r²SCAN gives In2AuAg (P-3m1, #164) a (ρλ)_ab of 8.921 10⁻¹⁶ Ω m².

GGA-PBEsol predicts that Hf2In2N (R-3m) has a (ρλ)_ab of 15.44 10⁻¹⁶ Ω m², a c-axis resistivity–mean free path product of 19.73 10⁻¹⁶ Ω m², a ν_VRH of 0.275, a polycrystalline longitudinal elastic wave velocity v_l of 4.331 km s⁻¹, an aggregate shear-wave velocity V_S of 2.413 km s⁻¹ and a Debye temperature from elastic constants of 303.8 K.

r²SCAN gives TiAlC2 (P4/mmm) (on the lattice of HfAlC2) a (ρλ)_ab of 9.446 10⁻¹⁶ Ω m² and a c-axis resistivity–mean free path product of 7.182 10⁻¹⁶ Ω m².

GGA-PBEsol predicts that PdPt (I41/amd, #141) has a (ρλ)_ab of 4.239 10⁻¹⁶ Ω m², a c-axis resistivity–mean free path product of 4.897 10⁻¹⁶ Ω m² and an energy relative to the CuPt-type phase of 14.05 meV atom⁻¹.

r²SCAN predicts that SnIn2Sb (R3m, #160) has a (ρλ)_ab of 18.99 10⁻¹⁶ Ω m² and a c-axis resistivity–mean free path product of 8.137 10⁻¹⁶ Ω m².

GGA-PBEsol predicts that V3Zn (P4/mmm) (on the lattice of V3Al) has a (ρλ)_ab of 7.449 10⁻¹⁶ Ω m² and a c-axis resistivity–mean free path product of 12.42 10⁻¹⁶ Ω m².

GGA-PBEsol predicts that GaLa3O (P4/mmm, #123) has a (ρλ)_ab of 10.32 10⁻¹⁶ Ω m², a c-axis resistivity–mean free path product of 19.28 10⁻¹⁶ Ω m², a ν_VRH of 0.336, a polycrystalline longitudinal elastic wave velocity v_l of 3.478 km s⁻¹, an aggregate shear-wave velocity V_S of 1.729 km s⁻¹ and a Debye temperature from elastic constants of 202.6 K.

r²SCAN+rVV10 gives Ru2Ni (I4/mmm) a (ρλ)_ab of 4.165 10⁻¹⁶ Ω m² and a c-axis resistivity–mean free path product of 7.801 10⁻¹⁶ Ω m².

r²SCAN predicts that ZnAu2Pt (P4/mmm, #123) has a (ρλ)_ab of 15.60 10⁻¹⁶ Ω m² and a c-axis resistivity–mean free path product of 34.80 10⁻¹⁶ Ω m².

r²SCAN predicts that Au2AgY (I4/mmm, #139) has a (ρλ)_ab of 10.22 10⁻¹⁶ Ω m² and a c-axis resistivity–mean free path product of 10.19 10⁻¹⁶ Ω m².

LDA gives Mo (Im-3m) (+1.6% biaxial strain in the (111) plane, other dimensions held) a (ρλ)_ab of 5.910 10⁻¹⁶ Ω m², a c-axis resistivity–mean free path product of 5.935 10⁻¹⁶ Ω m², an E_strained − E_unstrained of 15.04 meV atom⁻¹ and an average of the two in-plane principal stresses (tension taken as positive) of 9.745 GPa.

r²SCAN gives Cu2AgAu (P4/mmm, #123) a (ρλ)_ab of 8.826 10⁻¹⁶ Ω m² and a c-axis resistivity–mean free path product of 9.002 10⁻¹⁶ Ω m².

r²SCAN predicts that 3C-Ag (+1.6% strain applied along the [111] axis) has a (ρλ)_ab of 8.489 10⁻¹⁶ Ω m², a c-axis resistivity–mean free path product of 8.673 10⁻¹⁶ Ω m², an E_strained − E_unstrained of 1.485 meV atom⁻¹ and a stress along the uniaxial loading direction (positive for tension) of 1.980 GPa.

GGA-PBEsol gives Zr2HfC2 (R-3m, #166) a (ρλ)_ab of 17.38 10⁻¹⁶ Ω m², a c-axis resistivity–mean free path product of 41.87 10⁻¹⁶ Ω m², a ν_VRH of 0.258, a polycrystalline longitudinal elastic wave velocity v_l of 5.642 km s⁻¹, an aggregate shear-wave velocity V_S of 3.223 km s⁻¹ and a Debye temperature from elastic constants of 432.4 K.

GGA-PBEsol predicts that CuAgZr4 (I422, #97) has a (ρλ)_ab of 11.36 10⁻¹⁶ Ω m², a c-axis resistivity–mean free path product of 10.20 10⁻¹⁶ Ω m², a ν_VRH of 0.455, a polycrystalline longitudinal elastic wave velocity v_l of 4.167 km s⁻¹, an aggregate shear-wave velocity V_S of 1.194 km s⁻¹ and a Debye temperature from elastic constants of 150.6 K.

GGA-PBEsol predicts that ZnNiIrTa (I-4m2, #119) has a (ρλ)_ab of 75.13 10⁻¹⁶ Ω m² and a ν_VRH of 0.364.